Simulation summary

Crystal  Symmetry  Case  Method  Remark  Result  measured
clinopyroxene Ge2MnNaO6  -  -  r²SCAN+U  -  energy of formation -1.99 eV per atom  -
CsMoO2F3  Imma  -  hybrid DFT (HSE06)  -  net moment 0.00 μB per atom  -
ordered In0.875Ga0.125As  F-43m  -  r²SCAN+rVV10  -  bulk modulus 61 GPa  -
SbSiTe3  R-3  -  DFT (PBEsol)  -  bulk modulus 23 GPa  -
Ge2Ir2Th  P4/nmm  (112) surface  DFT (r2SCAN)  -  work function 4.15 eV  -
Ni7Sn8  P2/m  -  DFT (r2SCAN)  -  shear modulus 60 GPa; Young's modulus 154 GPa  -
spinel zinc gallate  -  -  hybrid DFT (HSE06)  -  lattice thermal conductivity in its best direction at 300 K by the Boltzmann equation in HSE06 23.32 W/(m K)  -
GeOs  P213  -  hybrid DFT (HSE06)  -  calculated band gap 0.94 eV  -
InMo4O6  P4/mbm  -  DFT (r2SCAN)  -  density 7.35 g/cm³; energy above competing phases -2 meV/atom; cohesive energy 5.55 eV/atom; states at Fermi level 0.36 per eV per atom  -
Ru3W  P63/mmc  -  Eliashberg theory (on r²SCAN's linear response, with PBEsol's spin-orbit correction)  -  Sommerfeld coefficient γ in r2SCAN, with any correction for spin-orbit coupling 20.18 mJ/(mol K²); superconducting temperature by anisotropic Eliashberg theory in r2SCAN, with any correction for spin-orbit coupling 10.0 K; electron-phonon coupling λ 0.88; superconducting temperature by isotropic Eliashberg theory 9.4 K; spread of the superconducting gap over the Fermi surface in r2SCAN, with any correction for spin-orbit coupling 41 %; London penetration depth without defects in r2SCAN, with any correction for spin-orbit coupling 51 nm  -
2H-molybdenum ditelluride  -  carriers: electrons, per-atom: 0.05  DFT (r2SCAN)  -  superconducting temperature with 0.05 electrons per atom in r2SCAN 8.8 K; superconducting temperature by anisotropic theory with 0.05 electrons per atom in r2SCAN 8.9 K; electron-phonon coupling λ with 0.05 electrons per atom in r2SCAN 1.30; logarithmic mean energy of the phonons that couple with 0.05 electrons per atom in r2SCAN 7.5 meV  MoTe2 (Td, Pmn21): superconducting temperature 2.5 K (exfoliated bilayer)
NdPd2Sn2  P4/nmm  (113) surface  DFT (r2SCAN)  -  surface energy 1.07 J/m²  -
cadmium tetraphosphide (CdP4)  P21/c  (100) surface  DFT (r2SCAN)  may be polar  surface energy 1.02 J/m²  -
aluminum antimonide (AlSb)  F-43m  -  hybrid DFT (HSE06)  -  lattice thermal conductivity along a at 300 K by the Boltzmann equation in HSE06 60.56 W/(m K); lattice thermal conductivity along b at 300 K by the Boltzmann equation in HSE06 60.56 W/(m K); lattice thermal conductivity along c at 300 K by the Boltzmann equation in HSE06 60.56 W/(m K); free path beyond which half of the heat is carried at 300 K by the Boltzmann equation in HSE06 339.1 nm; mean lattice thermal conductivity with one isotope of each element at 300 K by the Boltzmann equation in HSE06 63.81 W/(m K); share of the heat-carrying phonons' scattering that is by four-phonon collisions at 300 K by the Boltzmann equation in HSE06 22.8 %  thermal conductivity 60 W/(m K) (298 K, undoped), thermal conductivity 0.6 W/(cm K) (298 K, lattice part)
Pd4PrSb2  P42/mnm  -  r²SCAN, with independent particles  -  film's extinction coefficient k at 365 nm 2.06; film's refractive index n at 365 nm 2.10  -
Na2O8Si3Zn  P21  wavelength: 193, thickness: 2000, diameter: 80, bias: 5, gap: HSE06, bands: semilocal, hole mobility: 0.27  AMSET (on r²SCAN's bands)  with an input set by hand  mobility of electrons in the photodiode 20.9 cm²/(V s)  -
BNa2Pd6  Fm-3m  (100) surface  DFT (r2SCAN)  -  surface energy 1.27 J/m²  -
sulvanite copper niobium selenide  -  (311) surface  r²SCAN+rVV10  may be polar  surface energy 0.77 J/m²  -
Zr3Mn4Ge4  Immm  (001) surface  DFT (r2SCAN)  -  surface energy 1.82 J/m²  -
BeHgSe2  I-42d  temperature: 300, carriers: holes, doping: 19  DFT (r2SCAN)  -  polar phonon's effective energy 16 meV; longitudinal modulus, as AMSET was given it 103 GPa  -
AlBa2Ge2  Ibam  -  DFT (r2SCAN)  -  net moment 0.00 μB per atom  -
O12ScY7  C2/c  -  r²SCAN0  -  net moment 0.00 μB per atom  -
Cu3Fe2MgO8  C2/m  -  r²SCAN+U  -  shear modulus 24 GPa; Young's modulus 64 GPa  -
Cu2Ge4Y3  C2/m  -  DFT (r2SCAN)  -  phonon-limited resistivity at 300 K along the best direction in r2SCAN 33.37 μΩ cm; ratio of the highest to the lowest resistivity by direction in r2SCAN 2.80; phonon-limited resistivity at 77 K by Ziman's formula in r2SCAN 8.10 μΩ cm; rise of the phonon-limited resistivity with temperature at 300 K in r2SCAN 0.355 % per K; Drude lifetime of the electrons at 300 K in r2SCAN 10.1 fs; plasma energy in r2SCAN 3.23 eV  -